Calculated properties

Rh-Cu compound Rh₃Cu (I4/mmm), (111) surface / DFT-r2SCAN / surface energy γ: 2.30 J/m^2